1. MgZrNiIr in #216: r2SCAN interband ε2 (0.5 eV) 68, interband ε2 (0.75 eV) 56, interband ε2 (1 eV) 36, interband ε2 (1.25 eV) 15, interband ε2 (1.5 eV) 11, interband ε2 (2 eV) 9.3
2. Cu₂Ag₃Zn₄ in #12: r2SCAN interband ε2 (0.5 eV) 102, interband ε2 (0.75 eV) 75, interband ε2 (1 eV) 27, interband ε2 (1.25 eV) 13, interband ε2 (1.5 eV) 7.8, interband ε2 (2 eV) 4.7
3. La2Pd3 in Cmce: r2SCAN interband ε2 (3 eV) 16, interband ε2 (5 eV) 8.3
4. La₈IrPt₂C in #10: r2SCAN interband ε2 (3 eV) 8.0, interband ε2 (5 eV) 7.2
5. Y2Cu3Ga5 in Ibam: r2SCAN interband ε2 (3 eV) 14, interband ε2 (5 eV) 8.2
6. La₂MgGa in #123: r2SCAN interband ε2 (0.5 eV) 26, interband ε2 (0.75 eV) 18, interband ε2 (1 eV) 36, interband ε2 (1.25 eV) 42, interband ε2 (1.5 eV) 34, interband ε2 (2 eV) 23
7. Y5HfP6 in C2/m: r2SCAN interband ε2 (3 eV) 10, interband ε2 (5 eV) 8.6
8. NpMn2 in Fd-3m: r2SCAN interband ε2 (3 eV) 17, interband ε2 (5 eV) 8.3
9. Ag3Al4 in I4mm: r2SCAN interband ε2 (0.5 eV) 127, interband ε2 (0.75 eV) 79, interband ε2 (1 eV) 45, interband ε2 (1.25 eV) 35, interband ε2 (1.5 eV) 34, interband ε2 (2 eV) 30
10. CaY₂In₉ in #123: r2SCAN interband ε2 (0.5 eV) 38, interband ε2 (0.75 eV) 42, interband ε2 (1 eV) 51, interband ε2 (1.25 eV) 45, interband ε2 (1.5 eV) 41, interband ε2 (2 eV) 23
11. PdCuAg in #12: r2SCAN interband ε2 (3 eV) 9.1, interband ε2 (5 eV) 4.6
12. Sr5CaZn4 in P4/mmm: r2SCAN interband ε2 (0.5 eV) 68, interband ε2 (0.75 eV) 40, interband ε2 (1 eV) 23, interband ε2 (1.25 eV) 18, interband ε2 (1.5 eV) 11, interband ε2 (2 eV) 7.6
13. Pd₄Ag₃ in #139: r2SCAN interband ε2 (3 eV) 9.3, interband ε2 (5 eV) 4.5
14. Mn₂FeB₂ in #65: r2SCAN interband ε2 (3 eV) 12, interband ε2 (5 eV) 9.1
15. RuRh2Al3 in P4/mmm: r2SCAN interband ε2 (3 eV) 11, interband ε2 (5 eV) 5.4
16. ScHfAl in #194: r2SCAN interband ε2 (3 eV) 14, interband ε2 (5 eV) 6.8
17. SrIn₅Ga in #123: r2SCAN interband ε2 (3 eV) 9.8, interband ε2 (5 eV) 2.8
18. DyNiAl in #189: r2SCAN interband ε2 (3 eV) 13, interband ε2 (5 eV) 6.9
19. La₂PdGa₈ in #123: r2SCAN interband ε2 (3 eV) 9.5, interband ε2 (5 eV) 7.8
20. DyMgPd in P-62m: r2SCAN interband ε2 (3 eV) 7.9, interband ε2 (5 eV) 5.0
21. La2MgSnN in P4/mmm: r2SCAN interband ε2 (3 eV) 12, interband ε2 (5 eV) 9.0
22. La2YScO in P4/mmm: r2SCAN+rVV10 interband ε2 (0.5 eV) 57, interband ε2 (0.75 eV) 45, interband ε2 (1 eV) 37, interband ε2 (1.25 eV) 28, interband ε2 (1.5 eV) 23, interband ε2 (2 eV) 17
23. Ba₂AgSn in #225: r2SCAN interband ε2 (0.5 eV) 6.0, interband ε2 (0.75 eV) 6.3, interband ε2 (1 eV) 3.5, interband ε2 (1.25 eV) 6.5, interband ε2 (1.5 eV) 15, interband ε2 (2 eV) 13
24. vanadium-gallium in #123: r2SCAN interband ε2 (3 eV) 19, interband ε2 (5 eV) 8.5
25. AgCo₂Te₄ in #227: r2SCAN interband ε2 (0.5 eV) 1.6, interband ε2 (0.75 eV) 28, interband ε2 (1 eV) 22, interband ε2 (1.25 eV) 14, interband ε2 (1.5 eV) 17, interband ε2 (2 eV) 14
26. Sr₂Pd₅Zn₅ in #47: r2SCAN interband ε2 (0.5 eV) 73, interband ε2 (0.75 eV) 51, interband ε2 (1 eV) 37, interband ε2 (1.25 eV) 22, interband ε2 (1.5 eV) 17, interband ε2 (2 eV) 11
27. LaAu₇Ga₅ in #44: r2SCAN interband ε2 (0.5 eV) 165, interband ε2 (0.75 eV) 101, interband ε2 (1 eV) 70, interband ε2 (1.25 eV) 51, interband ε2 (1.5 eV) 37, interband ε2 (2 eV) 20
28. PdAu₅Zn₈ in #82: r2SCAN interband ε2 (3 eV) 4.7, interband ε2 (5 eV) 4.0
29. Sr₂GaSn in #38: r2SCAN interband ε2 (3 eV) 12, interband ε2 (5 eV) 5.6
30. Cu6GaO8 in Fm-3m: r2SCAN interband ε2 (0.5 eV) 12, interband ε2 (0.75 eV) 14, interband ε2 (1 eV) 9.4, interband ε2 (1.25 eV) 6.4, interband ε2 (1.5 eV) 5.4, interband ε2 (2 eV) 2.7
31. Nb₂Ru₅SiB₂ in #127: r2SCAN interband ε2 (3 eV) 22, interband ε2 (5 eV) 15
32. Rh₂CuAl₄ in #123: r2SCAN interband ε2 (0.5 eV) 55, interband ε2 (0.75 eV) 49, interband ε2 (1 eV) 19, interband ε2 (1.25 eV) 9.8, interband ε2 (1.5 eV) 5.6, interband ε2 (2 eV) 3.4